DFT results

[SOGGA] PtAg3 [P63/mmc], started as Cmcm: calculated band gap Eg = 0.00 eV
[DFT-PBEsol] Fe7InN2 [Fm-3m], +0.75% biaxial strain in the (001) plane (remark: doubtful): net magnetic moment μ = 1.34 μ_B/atom
[DFT-HSE06] Pt6In2SnSb [P-6m2, hexagonal]: D(E) averaged from about 0.2 eV below to about 0.2 eV above EF = 0.318 states/eV per atom
[DFT-PBEsol] PbHg4Se2Te3 [C2/m, monoclinic]: D(E) averaged from about 0.2 eV below to about 0.2 eV above EF = 0.406 states/eV per atom